Crystal & System & Method & Remark & Result \\
\hline
a-In–Ga–Zn–O with cation ratio In:Ga:Zn = 1:4:1 & In atom (neighbours O at 2.03, 2.12, 2.24 and 2.25 Å; nearest metal Ga at 3.11 Å; 1.9 Å from the defect) at an O vacancy (charge +1; the missing O was bonded to 1 In and 1 Ga; nearest metals Ga at 1.9 Å, In at 1.9 Å, Ga at 2.7 Å, Zn at 3.0 Å and Ga at 3.6 Å) & HSE06 on r²SCAN geometries & not checked against measurements; a learned potential made the glass; this method's Ga and In couplings were 30 to 70% too small in two measured radicals; the isotropic part lacks core polarization; this form is never the stable one in HSE06 & ¹¹⁵In isotropic hyperfine coupling constant 1822 MHz; smallest-magnitude principal value of the ¹¹⁵In hyperfine tensor 1758 MHz; principal value of A(¹¹⁵In) with the second-largest magnitude 1759 MHz; ¹¹⁵In HFCC (largest-magnitude principal component) 1950 MHz \\
amorphous Ga₂O₃ & Ga atom (bonded to 5 O at 1.86 to 2.15 Å), defect-free quenched configuration #4 & LAK on r²SCAN geometries & such values missed their lab check; a learned potential made the glass & ⁷¹Ga quadrupole coupling constant (C_Q) -11.9 MHz \\